Computed values

* Al4P2AsSb (Cm), (010) surface, 8.1 Å film: PET-OMAD-S (machine-learned potential) specific surface energy 0.74 J m-2
* ZrTi3 (P63/mmc), (0001) surface, 9.4 Å film: EAM (force field) specific surface energy 1.37 J m-2
* Pt2NiCd (C2/m), (010) surface, 4.1 Å film: DFT-LDA specific surface energy 2.15 J m-2
* cubic iridium monosilicide (IrSi) (P213), (001) face, 7.1 Å thick film: DFT (PBEsol) specific surface energy 1.59 J m-2
* SnO2 (P3221), (0001) surface, 6.3 Å film: SevenNet-0+D3(BJ) (machine-learned potential) specific surface energy 1.14 J m-2
* orthorhombic MoNb (Cmmm), (100) face, 9.7 Å thick film: DFT (PBE) specific surface energy 3.08 J m-2
* BeZnSnGeP4 (I-4), (100) surface, 8.1 Å film: DFT (PBEsol) specific surface energy 1.02 J m-2
* trigonal ordered Hg0.5Zn0.5S (P3m1), (11-20) face, 7.9 Å thick film: DFT (PBEsol) specific surface energy 0.25 J m-2
* tetragonal Cu5Ni (P4/mmm), (110) face, 5.3 Å thick film: MACE-MPA-0 (machine-learned potential) specific surface energy 1.54 J m-2
* orthorhombic GeO4Zr (Cmmm), (100) face, 13.2 Å thick film: DFT (PBEsol) (remark: doubtful: it includes the strain energy of another functional's geometry) specific surface energy 0.91 J m-2
* beta-Sn (I41/amd), (100) surface, 11.9 Å film: DFT (PBE) specific surface energy 0.37 J m-2; vs experimental value: Sn (I41/amd): mean surface energy = 0.673 J/m² (at melting point, in vacuum, zero creep)
* orthorhombic IrO4Ti (Cmmm), (100) face, 9.6 Å thick film: SevenNet-0 (machine-learned potential) specific surface energy 0.66 J m-2
* rhombohedral ordered In0.5Ga0.5P0.5As0.5 (R3m), (11-20) face, 6.2 Å thick film: DFT (r2SCAN) (remark: doubtful: it includes the strain energy of another functional's geometry) specific surface energy 0.66 J m-2
* monoclinic Ge4NbRe (C2/m), (100) face, 4.1 Å thick film: MACE-MPA-0 (machine-learned potential) specific surface energy 1.11 J m-2
* trigonal magnesium phosphide (Mg3P2) (P-3m1), (10-11) face, 12.5 Å thick film: DFT (PBEsol) specific surface energy 1.03 J m-2
* FeCoNi (I4mm), (100) surface, 6.1 Å film: DFT (PBEsol) specific surface energy 2.74 J m-2
* rhombohedral MgN2Zr (R-3m), (10-10) face, 5.6 Å thick film: DFT (PBE) specific surface energy 2.82 J m-2
* cubic NaTh3 (Pm-3m), (111) face, 5.7 Å thick film: DFT (r2SCAN) specific surface energy 0.82 J m-2
* α-gallium oxide, (0001) face, 9.0 Å thick film: MACE-MPA-0 (machine-learned potential) specific surface energy 0.98 J m-2
* rhombohedral AlMg (R-3m), (10-10) face, 3.5 Å thick film: SevenNet-0 (machine-learned potential) specific surface energy 0.82 J m-2
* cubic cesium hafnium chloride (Cs2HfCl6) (Fm-3m), (111) face, 11.9 Å thick film: DFT (PBE) (remark: doubtful: it includes the strain energy of another functional's geometry) specific surface energy 0.03 J m-2
* tetragonal yttrium tantalate (YTaO4) (I-4m2), (100) face, 4.0 Å thick film: DFT (PBE) specific surface energy 0.57 J m-2
* B2 AuMg, (110) face, 13.8 Å thick film: PBE+D3 (remark: doubtful: it includes the strain energy of another functional's geometry) specific surface energy 1.54 J m-2
* rhombohedral ordered PbS0.5Se0.25Te0.25 (R3m), (11-20) face, 4.4 Å thick film: PET-OMAD-S (machine-learned potential) specific surface energy 0.25 J m-2
* ferroelectric sodium nitrite, (110) face, 15.2 Å thick film: revTPSS (remark: doubtful: it includes the strain energy of another functional's geometry) specific surface energy 0.08 J m-2
* hexagonal zirconium nitride (ZrN) (P63/mmc), (10-10) face, 10.9 Å thick film: optB86b-vdW (remark: doubtful: it includes the strain energy of another functional's geometry) specific surface energy 2.49 J m-2
* orthorhombic CoNiPd2 (Pmm2), (110) face, 8.5 Å thick film: DFT (r2SCAN) (remark: doubtful: it includes the strain energy of another functional's geometry) specific surface energy 1.63 J m-2
* SiC (R-3m), (11-20) surface, 7.7 Å film: DFT (PBEsol) specific surface energy 2.64 J m-2; vs experimental value: SiC (hexagonal, P63mc): mean surface energy = 3 J/m²
* orthorhombic titanium monosilicide (TiSi) (Cmmm), (010) face, 12.3 Å thick film: DFT (PBEsol) specific surface energy 1.38 J m-2
* rhombohedral ordered Ga0.5Al0.5P0.5Sb0.5 (R3m), (11-20) face, 6.3 Å thick film: PET-OMAD-S (machine-learned potential) specific surface energy 0.61 J m-2
* C2/c clinoferrosilite (ferrous metasilicate), (001) face, 7.5 Å thick film: r2SCAN+rVV10 (remark: doubtful: it includes the strain energy of another functional's geometry) specific surface energy 1.63 J m-2
* α-quartz SiO2 (P3121), (0001) surface, 5.5 Å film: non-SCC DFTB (tight binding) specific surface energy 1.60 J m-2; vs experimental value: SiO2 (quartz, P3121): mean surface energy = 0.78 J/m² (powder)